DFT results

Crystal & Symmetry & Case & Method & Remark & Result \\
\hline
CuBi & Pmma, #51 & relaxed using the r2SCAN functional, b the shortest axis and c the longest & r²SCAN & without dispersion, so weakly bound layers or chains may lie too far apart & areal ballistic conductance for transport normal to the (001) plane 0.124 ×10¹⁵ S/m²; areal ballistic conductance for transport normal to the (100) plane 0.520 ×10¹⁵ S/m²; areal ballistic conductance for transport normal to the (010) plane 0.422 ×10¹⁵ S/m²; areal ballistic conductance for transport normal to the (110) plane 0.461 ×10¹⁵ S/m²; areal ballistic conductance for transport normal to the (101) plane 0.452 ×10¹⁵ S/m²; areal ballistic conductance for transport normal to the (011) plane 0.387 ×10¹⁵ S/m² \\
Ga & Cmcm, #63 & - & r2SCAN + SOC & not checked against measurements; the lattice has imaginary phonons at 295 K in one or more functionals & areal ballistic conductance for transport normal to the (111) plane 1.08 ×10¹⁵ S/m²; average Sharvin conductance per unit area over all plane orientations 1.05 ×10¹⁵ S/m² \\
ScRe2 & P63/mmc, #194 & after r2SCAN structural relaxation & GGA-PBEsol & - & areal ballistic conductance for transport normal to the (0001) plane 0.673 ×10¹⁵ S/m²; areal ballistic conductance for transport normal to the (10-10) plane 0.543 ×10¹⁵ S/m²; areal ballistic conductance for transport normal to the (11-20) plane 0.557 ×10¹⁵ S/m²; areal ballistic conductance for transport normal to the (10-11) plane 0.614 ×10¹⁵ S/m² \\
C14 Laves phase Mg2Cu3Si & - & - & RPBE & not checked against measurements & areal ballistic conductance for transport normal to the (0001) plane 0.625 ×10¹⁵ S/m²; areal ballistic conductance for transport normal to the (10-10) plane 0.383 ×10¹⁵ S/m²; areal ballistic conductance for transport normal to the (11-20) plane 0.397 ×10¹⁵ S/m²; areal ballistic conductance for transport normal to the (10-11) plane 0.465 ×10¹⁵ S/m²; average Sharvin conductance per unit area over all plane orientations 0.490 ×10¹⁵ S/m² \\
Ta5Sb4 & I4/m, #87 & after r2SCAN structural relaxation & HSE & - & areal ballistic conductance for transport normal to the (001) plane 0.335 ×10¹⁵ S/m²; areal ballistic conductance for transport normal to the (100) plane 0.274 ×10¹⁵ S/m²; areal ballistic conductance for transport normal to the (110) plane 0.255 ×10¹⁵ S/m²; areal ballistic conductance for transport normal to the (101) plane 0.328 ×10¹⁵ S/m²; areal ballistic conductance for transport normal to the (111) plane 0.322 ×10¹⁵ S/m² \\
Li2Ga & Cmcm & r2SCAN structure, axes c < a < b & LAK & - & areal ballistic conductance for transport normal to the (111) plane 0.503 ×10¹⁵ S/m² \\
KCu4S3 & P4/mmm & r2SCAN structure & r²SCAN & - & areal ballistic conductance for transport normal to the (001) plane 0.102 ×10¹⁵ S/m²; areal ballistic conductance for transport normal to the (100) plane 0.313 ×10¹⁵ S/m²; areal ballistic conductance for transport normal to the (110) plane 0.290 ×10¹⁵ S/m²; areal ballistic conductance for transport normal to the (101) plane 0.298 ×10¹⁵ S/m²; areal ballistic conductance for transport normal to the (111) plane 0.283 ×10¹⁵ S/m² \\
D022 VNi3 & - & after r2SCAN structural relaxation & LAK & - & areal ballistic conductance for transport normal to the (001) plane 0.628 ×10¹⁵ S/m²; areal ballistic conductance for transport normal to the (100) plane 0.560 ×10¹⁵ S/m²; areal ballistic conductance for transport normal to the (110) plane 0.597 ×10¹⁵ S/m²; areal ballistic conductance for transport normal to the (101) plane 0.582 ×10¹⁵ S/m²; areal ballistic conductance for transport normal to the (111) plane 0.608 ×10¹⁵ S/m² \\
MnP-type MoAs & - & relaxed using the r2SCAN functional, b the shortest axis and c the longest & HSE & - & areal ballistic conductance for transport normal to the (111) plane 0.370 ×10¹⁵ S/m² \\
Ti2AlN & P63/mmc, #194 & after r2SCAN structural relaxation & LAK & - & areal ballistic conductance for transport normal to the (0001) plane 0.476 ×10¹⁵ S/m²; areal ballistic conductance for transport normal to the (10-10) plane 0.534 ×10¹⁵ S/m²; areal ballistic conductance for transport normal to the (11-20) plane 0.536 ×10¹⁵ S/m²; areal ballistic conductance for transport normal to the (10-11) plane 0.548 ×10¹⁵ S/m² \\
L12 NbRu3 & - & after r2SCAN structural relaxation & HSE & - & areal ballistic conductance for transport normal to the (001) plane 1.52 ×10¹⁵ S/m²; areal ballistic conductance for transport normal to the (110) plane 1.50 ×10¹⁵ S/m²; areal ballistic conductance for transport normal to the (111) plane 1.53 ×10¹⁵ S/m² \\
LiMgPdSb & F-43m, #216 & after r2SCAN structural relaxation & r²SCAN & the lattice has imaginary phonons at 295 K in one or more functionals & areal ballistic conductance for transport normal to the (001) plane 0.120 ×10¹⁵ S/m²; areal ballistic conductance for transport normal to the (110) plane 0.119 ×10¹⁵ S/m²; areal ballistic conductance for transport normal to the (111) plane 0.120 ×10¹⁵ S/m² \\
PdAl2 & Fm-3m, #225 & after r2SCAN structural relaxation & r²SCAN & - & areal ballistic conductance for transport normal to the (001) plane 0.962 ×10¹⁵ S/m²; areal ballistic conductance for transport normal to the (110) plane 0.923 ×10¹⁵ S/m²; areal ballistic conductance for transport normal to the (111) plane 0.974 ×10¹⁵ S/m² \\
L12 PtCu3 & - & - & TASK & not checked against measurements & areal ballistic conductance for transport normal to the (001) plane 0.811 ×10¹⁵ S/m²; areal ballistic conductance for transport normal to the (110) plane 0.884 ×10¹⁵ S/m²; areal ballistic conductance for transport normal to the (111) plane 0.888 ×10¹⁵ S/m²; average Sharvin conductance per unit area over all plane orientations 0.861 ×10¹⁵ S/m² \\
B2 MgAu & - & - & RPBE & not checked against measurements & areal ballistic conductance for transport normal to the (001) plane 0.797 ×10¹⁵ S/m²; areal ballistic conductance for transport normal to the (110) plane 0.821 ×10¹⁵ S/m²; areal ballistic conductance for transport normal to the (111) plane 0.864 ×10¹⁵ S/m²; average Sharvin conductance per unit area over all plane orientations 0.824 ×10¹⁵ S/m² \\
Ni3Sn-type La3Al & - & after r2SCAN structural relaxation & GGA-PBEsol & - & areal ballistic conductance for transport normal to the (0001) plane 0.401 ×10¹⁵ S/m²; areal ballistic conductance for transport normal to the (10-10) plane 0.532 ×10¹⁵ S/m²; areal ballistic conductance for transport normal to the (11-20) plane 0.531 ×10¹⁵ S/m²; areal ballistic conductance for transport normal to the (10-11) plane 0.486 ×10¹⁵ S/m² \\